hexagonal BiCuSr (P63/mmc), Si as a dilute alloying solute by r²SCAN+rVV10 (remark: it replaces Bi; with a chemical potential of -0.19 eV for the replaced atom) → ΔH_sol (elemental solute reference) 0.37 eV
orthorhombic Ni2Si (Pnma), dilute B_{Si} defect by r2SCAN meta-GGA (remark: with a chemical potential of -1.27 eV for the replaced atom) → ΔH_sol (elemental solute reference) 0.00 eV
cubic antiperovskite CuMn3N, Ba as a dilute alloying solute by r2SCAN meta-GGA (remark: it replaces Mn; with a chemical potential of -0.18 eV for the replaced atom) → ΔH_sol (elemental solute reference) 4.20 eV
B2 RhHf, Si as a dilute alloying solute by r2SCAN meta-GGA (remark: it replaces Rh; with a chemical potential of -1.53 eV for the replaced atom) → ΔH_sol (elemental solute reference) -0.29 eV
tetragonal Pt2Si (I4/mmm), Ga as a dilute alloying solute by r2SCAN meta-GGA (remark: it replaces Si; with a chemical potential of -1.88 eV for the replaced atom) → ΔH_sol (elemental solute reference) -1.50 eV
Cu3Ti-type SnCu3, Ir as a dilute alloying solute by r2SCAN meta-GGA (remark: it replaces Cu; with a chemical potential of 0.0 eV for the replaced atom) → ΔH_sol (elemental solute reference) -0.11 eV
V5SiC2 (I4/mcm), dilute O solute on C's site by r2SCAN meta-GGA (remark: with a chemical potential of -1.24 eV for the replaced atom) → ΔH_sol (elemental solute reference) -2.63 eV
orthorhombic Ti9Se2 (Pbam), Al as a dilute alloying solute by r2SCAN meta-GGA (remark: it replaces Ti; with a chemical potential of 0.0 eV for the replaced atom) → ΔH_sol (elemental solute reference) -0.71 eV
Mg2NiRh5B2 (P4/mbm), dilute Cu solute by r2SCAN meta-GGA (remark: it replaces Ni; with a chemical potential of -0.33 eV for the replaced atom) → ΔH_sol (elemental solute reference) -0.53 eV
δ1-MoN, dilute F_{N} defect by r2SCAN meta-GGA (remark: with a chemical potential of -1.09 eV for the replaced atom) → ΔH_sol (elemental solute reference) -0.55 eV
cubic YB6 (Pm-3m), dilute O_{B} defect by r2SCAN meta-GGA (remark: with a chemical potential of -0.02 eV for the replaced atom) → ΔH_sol (elemental solute reference) -0.89 eV
τ7-Al3Fe2Si3, As as a dilute alloying solute by r2SCAN meta-GGA (remark: it replaces Si; with a chemical potential of 0.0 eV for the replaced atom) → ΔH_sol (elemental solute reference) 0.29 eV